{"compound": "elementary step CH₃OH* + * → CH₃O* + H* on C54-TiSi₂(111) with Si termination", "method": "harmonic transition-state theory on rev-vdW-DF2", "remark": "this method missed its lab check on barriers", "log10 of the forward rate constant in s⁻¹ (200 °C)": 10.1, "log10 of the forward rate constant in s⁻¹ (300 °C)": 10.6, "log10 of the forward rate constant in s⁻¹ (400 °C)": 10.9, "log10 of the backward rate constant in s⁻¹ (300 °C, per site at unit coverages)": 2.8, "log10 of the reaction probability per collision from the gas (300 °C)": -2.0}
{"compound": "amorphous HfO₂ with 6.7×10¹⁴ OH/cm²", "system": "inhibitor layer of benzotriazole (bound by benzotriazole + OH* → C6H4N3* + H2O), slab cell with a surface area of 1.19 nm²", "method": "r²SCAN+rVV10", "remark": "this method missed its lab check on layers' densities and losses; one patch of a glass that a learned potential made", "reaction energy per added molecule (from 0 to 0.8 per nm²) [eV]": -0.50, "reaction energy per added molecule (from 0.8 to 1.7 per nm²) [eV]": -0.34, "reaction energy per added molecule (from 1.7 to 2.5 per nm²) [eV]": -0.66, "reaction energy per added molecule (from 2.5 to 3.3 per nm²) [eV]": -0.30, "reaction energy per added molecule (from 3.3 to 4.2 per nm²) [eV]": -0.11, "reaction energy per added molecule (from 4.2 to 5 per nm²) [eV]": 0.89}
{"compound": "cubic W (tungsten)", "space_group": "Im-3m, #229", "system": "Al impurity", "method": "r2SCAN", "remark": "this method missed its lab check on differences between solutes", "equilibrium activation energy of diffusion by vacancies, from its most stable site [eV]": 5.49}
{"compound": "CH₂CHNCH₂ adsorbed on the (111) facet of NiSi₂ with Si as the terminating layer", "method": "RPBE//rev-vdW-DF2", "remark": "the same calculation in rev-vdW-DF2 missed its lab check", "adsorption energy (negative if bound) [eV]": -1.03, "formation energy (against CH4(g), NH3(g) and H2(g)) [eV]": 4.29}
{"compound": "amorphous SiO₂ with 4.1×10¹⁴ OH/cm²", "system": "reaction O-H* + MoCl5 → O-MoCl4* + HCl at a full inhibitor layer of (3-aminopropyl)triethoxysilane (bound by APTES + H* → SiC7H18NO2* + C2H6O; 1.4 per nm²), slab cell with a surface area of 1.45 nm²", "method": "HSE06-D3(BJ)//r²SCAN+rVV10", "remark": "not checked against measurements; an unconfirmed saddle; one patch of a glass that a learned potential made; the slab has a lower form", "transition-state energy (relative to the separated reactants) [eV]": 0.05, "activation barrier (from the adsorbed state) [eV]": 0.86, "shift of the transition-state energy by the inhibitor (inhibited less uninhibited surface, each at its best site) [eV]": 0.56}
{"compound": "hexagonal Re (rhenium)", "space_group": "P6₃/mmc, #194", "system": "H diffusing interstitially, ∥ (001) plane, direction of lowest diffusivity, no quantum tunneling", "method": "PBEsol + harmonic transition-state theory on rescaled r²SCAN geometries and vibrations", "remark": "the same calculation in r2SCAN missed its lab check on activation energies", "log10 of the diffusivity in m²/s (100 °C)": -17.9, "log10 of the diffusivity in m²/s (400 °C)": -12.6, "log10 of the diffusivity in m²/s (800 °C)": -10.2, "activation energy of diffusion (Arrhenius slope at 400 °C) [eV]": 0.87, "log10 of the diffusion prefactor D0 in m²/s (400 °C)": -6.1}
{"compound": "amorphous form of Ga₂O₃", "system": "O atom (bonded to 3 Ga; 3.20 Å from the defect) at an O vacancy (charge 0; the missing O was bonded to 2 Ga; nearest metals Ga at 1.3 Å, Ga at 1.6 Å, Ga at 3.0 Å, Ga at 3.5 Å and Ga at 3.7 Å)", "method": "r2SCAN", "remark": "such values missed their lab check; a learned potential made the glass; includes a lasting rearrangement of the glass", "quadrupole coupling C_Q of ¹⁷O [MHz]": 5.50, "field-gradient asymmetry η": 0.66}
{"compound": "unimolecular decomposition of CoCl₂Br(g) to CoCl₂(g) and Br(g)", "method": "B2GP-PLYP-D3(BJ)//ωB97X-D3(BJ)", "remark": "not checked against measurements", "bond dissociation energy at 0 K [eV]": 1.16}
{"compound": "orthorhombic NiSi (nickel monosilicide)", "space_group": "Pnma, #62", "system": "Hf dopant on a Si site", "method": "r²SCAN + defect scattering theory", "remark": "not checked against measurements", "residual resistivity in the dilute limit (averaged over directions) [μΩ cm per at.%]": 18.5, "residual resistivity in the dilute limit (along a) [μΩ cm per at.%]": 15.4, "residual resistivity in the dilute limit (along b) [μΩ cm per at.%]": 22.8, "residual resistivity in the dilute limit (along c) [μΩ cm per at.%]": 17.4}
{"compound": "zinc-blende SiGe", "system": "Ni dopant on a Si site, alloy with ordered site occupancy, spin-only moment 1 μ_B at charge state +1, 2 μ_B at charge state 0", "method": "r2SCAN", "remark": "the same atoms are lower as another defect; the spin is unsure; the carrier changes its orbital on the way; from an extrapolated curve; such barriers missed their lab check, and real ones can be far lower", "classical capture barrier from the configuration-coordinate curves (hole capture at charge 0) [eV]": 0.01}
{"compound": "interstitial O₂ in amorphous Ga-Zn-O (Ga:Zn = 1:2)", "system": "next to a cavity, relaxed structure at charge 0: triplet-state O₂, first O not metal-bound, second O bound to Zn at 2.48 Å, EF = EC, O₂ gas reference", "method": "HSE06 (relaxed in HSE06)", "remark": "a learned potential made the glass; not checked against measurements, and a related check on crystals missed; without dispersion; one site in one model; includes a lasting rearrangement of the glass", "formation energy (charge 0) [eV]": 0.33, "formation energy (charge -2) [eV]": -1.12}
{"compound": "gaseous Nb(NEt2)3", "system": "name: tris(diethylamido)niobium", "method": "ωB97M-V//ωB97X-D3(BJ)", "ground-state spin multiplicity": 3}
{"compound": "SiC", "space_group": "F-43m", "system": "intrinsic stacking fault on (111), with 10×10²⁰ free holes per cm³", "method": "LDA on r²SCAN geometries", "remark": "not checked against measurements", "fault energy [mJ/m²]": -8.4}
{"compound": "ZrO2", "space_group": "Pca21", "system": "Mg on Zr's site", "method": "HSE06", "remark": "this charge state isn't settled", "distance from the Mg atom to its nearest neighbour, O (charge +2) [Å]": 1.96, "displacement of the Mg atom from the lattice site (charge +2) [Å]": 0.31, "distance from the Mg atom to its nearest neighbour, O (charge 0) [Å]": 1.99, "displacement of the Mg atom from the lattice site (charge 0) [Å]": 0.31, "distance from the Mg atom to its nearest neighbour, O (charge -2) [Å]": 2.07, "displacement of the Mg atom from the lattice site (charge -2) [Å]": 0.11}
{"compound": "Ni(PF₃)⁺ + CO + 2e⁻ channel in electron ionization of gas-phase Ni(CO)(PF₃)", "method": "B2GP-PLYP-D3(BJ)//ωB97X-D3(BJ)", "remark": "not checked against measurements", "thermochemical threshold energy at 0 K [eV]": 10.48}
{"compound": "bare copper(111)", "system": "reaction Hf(NMe2)4 → C8H23HfN4* + H* (by C-H scission; Hf(NMe2)4 = tetrakis(dimethylamido)hafnium) at a full inhibitor layer of methanesulfonic acid (bound by MeSO3H → CH3SO3* + ½ H2; 5.4 per nm²), slab cell with a surface area of 1.48 nm²", "method": "r²SCAN+rVV10", "remark": "not checked against measurements; an inhibitor lifts off the surface, over an unknown barrier; an unconfirmed saddle; includes a rearrangement of the surface; the inhibitors move aside, over an unknown barrier; the reference layer relaxed to a lower form", "transition-state energy (relative to the separated reactants) [eV]": 0.45, "activation barrier (from the adsorbed state) [eV]": 1.09}
{"compound": "the reaction Ru(acac)3* → Ru(acac)2* + acac* on Ru(0001) precovered with 0.6 acac per nm²", "system": "1.59 nm² cell, acac: acetylacetonate", "method": "harmonic transition-state theory on rev-vdW-DF2", "remark": "this method missed its lab check on clean surfaces' barriers; the barrier may be too high, as the path starts above the reactants' lowest state; DFT didn't follow the whole path; may be too fast, as any rise to the separated fragments isn't counted", "log10 of the forward rate constant in s⁻¹ (200 °C)": 0.4, "log10 of the forward rate constant in s⁻¹ (300 °C)": 2.5, "log10 of the forward rate constant in s⁻¹ (400 °C)": 4.1}
{"compound": "amorphous indium gallium zinc oxide (In:Ga:Zn = 5:1:6 in atomic ratio) with interstitial hydrogen", "system": "162-atom model no. 4", "method": "r²SCAN + transition-state theory", "remark": "a learned potential made the glass; the activation energy is too high, to judge by measurements", "activation energy of the defect's diffusivity (charge +1, 100 to 400 °C) [eV]": 0.94, "log10 of the diffusivity's Arrhenius prefactor in cm²/s (charge +1, 100 to 400 °C)": -1.5}
{"compound": "O_i in a-Ga-Zn-O (Ga:Zn = 5:1)", "system": "site that forms a peroxide in charge state 0, with O–Ga bond lengths of 2.06 and 2.07 Å for one O and 1.93 and 2.06 Å for the other, EF at the CBM, referenced to ½O₂", "method": "DD-PBE0", "remark": "a learned potential made the glass; not checked against measurements, and a related check on crystals missed; one site in one model", "formation energy (charge 0) [eV]": 0.74, "formation energy (charge -2) [eV]": -3.67}
{"compound": "AlF₃ in amorphous form", "system": "reaction Al* + 3 F* + 2 SiBr4(g) → Al vacancy + AlFBr2(g) + 2 SiFBr3(g) at a top Al atom (originally bonded to 5 F), A = 1.39 nm² per surface cell", "method": "HSE06-D3(BJ)//r²SCAN+rVV10", "remark": "r2SCAN+rVV10 missed its lab check on which materials etch; one site of one small amorphous model", "overall reaction energy per atom removed [eV]": 3.39}
{"compound": "amorphous In-Ga-Zn-O (In:Ga:Zn = 2:2:1)", "system": "In atom (bonded to 6 O; to 5 O without the defect; 2.94 Å from the defect) at interstitial H (charge -1; as a hydroxyl; nearest metals In at 2.6 Å, Ga at 2.7 Å, In at 2.8 Å, In at 2.9 Å and In at 2.9 Å)", "method": "r2SCAN", "remark": "not checked against measurements; a learned potential made the glass; the structure isn't a minimum in HSE06; metals trap two of the electrons, and in HSE06 such forms are almost never as stable as charge +1; includes a lasting rearrangement of the glass; without the cell's charged background, about 0.2 eV higher per unit of positive charge; with the core hole its sign may differ", "initial-state In 1s binding-energy shift (relative to its element's mean in the defect-free film) [eV]": 0.03, "initial-state In 1s binding-energy shift (relative to the same atom without the defect) [eV]": 0.06}
{"compound": "gas-phase dissociative ionization e⁻ + Al(CH2Ph)Cl2 → AlCl2 + CH2Ph⁺ + 2 e⁻", "method": "r²SCAN-D4//ωB97X-D3(BJ)", "remark": "not checked against measurements", "thermochemical threshold energy at 0 K [eV]": 10.06}
{"compound": "vapor-phase ligand metathesis of WCl₆ with AlI₃ giving WCl₅I and AlClI₂", "method": "ωB97X-D3(BJ)", "activation entropy at 298 K and 1 bar (from separated reactants, singlet path) [J/(mol K)]": -173.2, "zero-point contribution to the activation enthalpy (from separated reactants, singlet path) [kJ/mol]": 3.1}
{"compound": "breaking of the Ga-O bond in a cluster model of Ga₂O₃, GaF₂(H₂O)-OGa(OH)₂(H₂O), on reaction with H₃PO₄ in the aqueous phase", "system": "3 additional explicit waters, etchant concentration 1 mol/L, via initial coordination of the entering group to the metal", "method": "PBE0-D3(BJ)/SMD//B3LYP-D4", "remark": "this method missed its lab check; the metal has fewer neighbors than in many solids, so may react far more easily than its film; the metal may hold too few waters; ωB97M-V's barriers on metals are below measured ones; forms with a further bridge, which can be much lower, were left out", "Gibbs energy barrier at 25 °C (largest rise from the reactants or any minimum reached first) [kJ/mol]": 36.3, "log10 of the Eyring rate per bond in s⁻¹ (25 °C, 1 mol/L of etchant)": 6.4}